B1 MgO with 4 substitutional Be on the Mg sublattice per 16-formula-unit supercell (one quasi-random cell, (001) film at -2% biaxial strain, space group P1, pseudocubic axes a ≤ b) was studied in PBEsol (remark: not checked against measurements; includes local shifts around the defects), where its mean polar off-centring of magnesium along the a axis equals 0.035 Å, its mean Mg polar displacement ⟨ub⟩ equals 0.040 Å, its average polar displacement of Mg along c equals 0.087 Å and its ionic polarization calculated from formal charges equals 48.8 μC/cm2.

B1 MgO with 1 substitutional Be on the Mg sublattice per 16-formula-unit supercell ((001) film at -2% biaxial strain, space group Cm, pseudocubic axes a ≤ b) was studied in LDA (remark: not checked against measurements; includes local shifts around the defects), where its mean polar off-centring of magnesium along the a axis equals 0.010 Å, its mean Mg polar displacement ⟨ub⟩ equals 0.010 Å, its average polar displacement of Mg along c equals 0.019 Å and its ionic polarization calculated from formal charges equals 9.0 μC/cm2.